First-principles data

| crystal | symmetry | method | remark | ΔH_mix relative to Sb6TeO12 (R-3) and Lu6TeO12 (R-3) [meV atom⁻¹] |
|---|---|---|---|---|
| LuO12Sb5Te | P1 | r2SCAN+D3(BJ) | - | 25.25 |
| Lu3Sb3TeO12 | P1 | SOGGA11 | doubtful: it includes the strain energy of another functional's geometry | 63.76 |